First-principles data

We ran PBEsol on rock-salt LaSe (remark: without LO-TO splitting) and found that its ω_max(Γ) is 188 cm^-1. When L12 MnPt₃ (lattice fixed to that of Pt₃Zn) is calculated with CHGNet 0.3.0 (machine-learned potential), the bulk modulus K is 151 GPa. When NbAgO₃ in Pm3̄m (lattice fixed to that of NaNbO₃) is calculated with r²SCAN, the effective mass of electrons is 0.41 mₑ. We ran PBEsol on Ga₂BSbAs₂ in P3m1 and found that its theoretical E_gap is 0.70 eV. When SbSe₃ in P4/mmm (under +1.8% shear between [001] and [100]) is calculated with r²SCAN, the wavenumber of the lowest-lying optical phonon at the Brillouin zone centre (negative if imaginary) is 42.78 cm^-1. We ran rev-vdW-DF2 on Ge₄SSe₂Te in Pm (under uniaxial strain of +3% in the [001] direction) and found that its distance from S to its farthest first-shell neighbor is 2.527 Å and its average strain perpendicular to the loading direction is -0.459 %. We ran AM05 on RbLiTa2O6 in Fm-3m (at 5 GPa) and found that its effective mass of electrons is 0.38 mₑ. We ran PBE on Sc4IrCuAl2 in R-3m (+1% biaxial strain in the (0001) plane, other dimensions held) and found that its mean nearest-neighbour (NN) spacing is 2.862 Å, its smallest first-neighbour distance of scandium is 2.836 Å and its distance from Sc to its farthest first-shell neighbor is 2.911 Å.